Computed values

crystal & space group & case & theory & remark & result \\
\hline
molybdenum phosphide & P-6m2 & vanadium on the molybdenum site & DFT (r2SCAN) & - & V Bader charge 1.16 e; atomic magnetic moment of vanadium 0 μB; defect relaxation volume -2.1 Å3; d_min(V-P) 2.41 Å \\
V atom occupying an Ti site in amorphous Ti42Si8N50 & - & site-averaged & DFT (r2SCAN) & a learned potential made the glass & net Bader charge of V 1.46 e; atomic volume of V from Bader analysis 9.7 Å3; local moment on the V atom 1.40 μB; shortest V–X distance (X = any atom) 1.97 Å \\
Al3Ru2 & I4/mmm & vanadium on the ruthenium site & DFT (r2SCAN) & - & V Bader charge 0.56 e; atomic magnetic moment of vanadium 1.20 μB; defect relaxation volume 3.7 Å3; d_min(V-Ru) 2.41 Å; d_min(V-Al) 2.65 Å \\
niobium carbide & Fm-3m & interstitial vanadium diffusion & DFT (r2SCAN) & - & QTAIM charge of V in the ground-state configuration 1.10 e; magnetic moment of the vanadium atom in the minimum-energy configuration 0 μB; defect relaxation volume in the ground state 19.8 Å3; nearest vanadium-carbon separation in the lowest-energy state 1.93 Å; nearest vanadium-niobium separation in the lowest-energy state 2.36 Å \\